First-principles data

[hybrid DFT (HSE06)] NaLi3ZrSe2S2 (Cmm2): onset of the high-absorption region (α ≥ 10/μm) = 4.326 eV, R at 589 nm = 12.18 %, refractive index at 589 nm = 2.072, extinction coefficient k at 589 nm = 0.000, refractive index at 193 nm = 2.124, extinction coefficient k at 193 nm = 1.148
[MVS] 4H-Ge, under +4.5% shear between [11-20] and [1-100]: onset of the high-absorption region (α ≥ 10/μm) = 2.334 eV, extinction coefficient k at 589 nm = 0.206, refractive index at 193 nm = 1.286, extinction coefficient k at 193 nm = 2.837; vs experiment: unstrained Ge (amorphous): refractive index 4 (long-wavelength limit)
[revM11] CaHfPb2O6 (calcium hafnium lead oxide) (No. 216): onset of the high-absorption region (α ≥ 10/μm) = 10.56 eV, R at 589 nm = 8.058 %, refractive index at 589 nm = 1.793, extinction coefficient k at 589 nm = 0.000, refractive index at 193 nm = 1.929, extinction coefficient k at 193 nm = 0.000
[optPBE-vdW] Mg2FeH6 (magnesium iron hydride) (No. 225): onset of the high-absorption region (α ≥ 10/μm) = 3.239 eV, R at 589 nm = 18.19 %, refractive index at 589 nm = 2.487, extinction coefficient k at 589 nm = 0.001, refractive index at 193 nm = 2.494, extinction coefficient k at 193 nm = 1.530
[DFT (r2SCAN)] Al2B6N5P3 (P3m1): onset of the high-absorption region (α ≥ 10/μm) = 3.743 eV, R at 589 nm = 21.29 %, refractive index at 589 nm = 2.713, extinction coefficient k at 589 nm = 0.021, refractive index at 193 nm = 3.068, extinction coefficient k at 193 nm = 1.351
[DFT (r2SCAN)] CdSc2SnO6 (R3), -1% uniaxial strain along [0001]: onset of the high-absorption region (α ≥ 10/μm) = 4.494 eV, R at 589 nm = 12.80 %, refractive index at 589 nm = 2.115, extinction coefficient k at 589 nm = 0.000, refractive index at 193 nm = 2.526, extinction coefficient k at 193 nm = 1.299
[GW (G0W0@r2SCAN)] SNF (No. 114), 1 GPa: onset of the high-absorption region (α ≥ 10/μm) = 6.561 eV, R at 589 nm = 8.258 %, refractive index at 589 nm = 1.806, extinction coefficient k at 589 nm = 0.000, refractive index at 193 nm = 2.389, extinction coefficient k at 193 nm = 0.099
[rev-vdW-DF2] SbN9 (No. 148), 1 GPa: onset of the high-absorption region (α ≥ 10/μm) = 3.268 eV, R at 589 nm = 19.99 %, refractive index at 589 nm = 2.618, extinction coefficient k at 589 nm = 0.000, refractive index at 193 nm = 1.019, extinction coefficient k at 193 nm = 2.045
[mBJ] intermetallic CsSrBi (No. 129), 1 GPa: onset of the high-absorption region (α ≥ 10/μm) = 2.380 eV, R at 589 nm = 27.38 %, refractive index at 589 nm = 3.194, extinction coefficient k at 589 nm = 0.062, refractive index at 193 nm = 0.940, extinction coefficient k at 193 nm = 1.119
[hybrid DFT (HSE06)] Ca2AuO2I (No. 166): onset of the high-absorption region (α ≥ 10/μm) = 4.266 eV, R at 589 nm = 12.99 %, refractive index at 589 nm = 2.127, extinction coefficient k at 589 nm = 0.000, refractive index at 193 nm = 2.624, extinction coefficient k at 193 nm = 1.139
[DFT (PBEsol)] Pb2Hf2ZrO8 (lead hafnium zirconium oxide) (No. 12), 10 GPa: onset of the high-absorption region (α ≥ 10/μm) = 3.751 eV, R at 589 nm = 17.61 %, refractive index at 589 nm = 2.446, extinction coefficient k at 589 nm = 0.000, refractive index at 193 nm = 2.433, extinction coefficient k at 193 nm = 1.553
[hybrid DFT (HSE06)] ScAg2SbS4 (No. 10): onset of the high-absorption region (α ≥ 10/μm) = 2.119 eV, R at 589 nm = 39.33 %, refractive index at 589 nm = 4.321, extinction coefficient k at 589 nm = 0.419, refractive index at 193 nm = 1.646, extinction coefficient k at 193 nm = 1.984
[MN15] KInC2O6 (No. 148): onset of the high-absorption region (α ≥ 10/μm) = 8.651 eV, R at 589 nm = 4.325 %, refractive index at 589 nm = 1.525, extinction coefficient k at 589 nm = 0.000, refractive index at 193 nm = 1.634, extinction coefficient k at 193 nm = 0.000
[r2SCAN0] CsNbN2 (cesium niobium nitride) (No. 227): onset of the high-absorption region (α ≥ 10/μm) = 3.710 eV, R at 589 nm = 17.40 %, refractive index at 589 nm = 2.431, extinction coefficient k at 589 nm = 0.000, refractive index at 193 nm = 1.746, extinction coefficient k at 193 nm = 0.679
[hybrid DFT (HSE06)] KP3O8 (No. 12): onset of the high-absorption region (α ≥ 10/μm) = 8.941 eV, R at 589 nm = 4.673 %, refractive index at 589 nm = 1.552, extinction coefficient k at 589 nm = 0.000, refractive index at 193 nm = 1.659, extinction coefficient k at 193 nm = 0.000
[DFT (r2SCAN)] Pd3ZnO6 (palladium zinc oxide) (No. 65), -0.5% axial strain in the [010] direction: onset of the high-absorption region (α ≥ 10/μm) = 1.502 eV, R at 589 nm = 45.22 %, refractive index at 589 nm = 4.058, extinction coefficient k at 589 nm = 2.011, refractive index at 193 nm = 1.513, extinction coefficient k at 193 nm = 1.614
[DFT (r2SCAN)] Si2C3 (No. 12): onset of the high-absorption region (α ≥ 10/μm) = 2.763 eV, R at 589 nm = 30.40 %, refractive index at 589 nm = 3.456, extinction coefficient k at 589 nm = 0.070, refractive index at 193 nm = 3.170, extinction coefficient k at 193 nm = 2.018
[hybrid DFT (HSE06)] CaWO4 (calcium tungsten oxide) (No. 88), under +2.25% shear between [110] and [001]: onset of the high-absorption region (α ≥ 10/μm) = 6.001 eV, R at 589 nm = 11.27 %, refractive index at 589 nm = 2.010, extinction coefficient k at 589 nm = 0.000, refractive index at 193 nm = 2.960, extinction coefficient k at 193 nm = 1.008; vs experiment: unstrained CaWO4 (scheelite, I41/a): refractive index 1.92 (at 589 nm, mean index)
[r2SCAN+D3(BJ)] B3N2P (Fmm2): onset of the high-absorption region (α ≥ 10/μm) = 2.539 eV, R at 589 nm = 24.88 %, refractive index at 589 nm = 2.990, extinction coefficient k at 589 nm = 0.007, refractive index at 193 nm = 1.685, extinction coefficient k at 193 nm = 0.893
[hybrid DFT (HSE06)] Al8N2AsP3Sb2 (No. 5), with the lattice vectors of Ga8N2AsP3Sb2: onset of the high-absorption region (α ≥ 10/μm) = 2.560 eV, R at 589 nm = 29.96 %, refractive index at 589 nm = 3.419, extinction coefficient k at 589 nm = 0.007, refractive index at 193 nm = 1.817, extinction coefficient k at 193 nm = 2.531
[MN12-SX] K2MgCl2I2 (No. 139), 1 GPa: onset of the high-absorption region (α ≥ 10/μm) = 6.213 eV, R at 589 nm = 8.265 %, refractive index at 589 nm = 1.807, extinction coefficient k at 589 nm = 0.000, refractive index at 193 nm = 2.425, extinction coefficient k at 193 nm = 0.192
[DFT (r2SCAN)] Mg7MnO8 (magnesium manganese oxide) (No. 123), -1% axial strain in the [110] direction: onset of the high-absorption region (α ≥ 10/μm) = 5.749 eV, R at 589 nm = 7.853 %, refractive index at 589 nm = 1.779, extinction coefficient k at 589 nm = 0.000, refractive index at 193 nm = 2.070, extinction coefficient k at 193 nm = 0.288
[hybrid DFT (HSE06)] InSe (indium selenide) (No. 92): onset of the high-absorption region (α ≥ 10/μm) = 2.478 eV, R at 589 nm = 24.33 %, refractive index at 589 nm = 2.947, extinction coefficient k at 589 nm = 0.003, refractive index at 193 nm = 1.595, extinction coefficient k at 193 nm = 1.555
[DFT (r2SCAN)] Cu2ZnSiSSe3 (Cm): onset of the high-absorption region (α ≥ 10/μm) = 2.341 eV, R at 589 nm = 27.62 %, refractive index at 589 nm = 3.175, extinction coefficient k at 589 nm = 0.339, refractive index at 193 nm = 2.400, extinction coefficient k at 193 nm = 1.815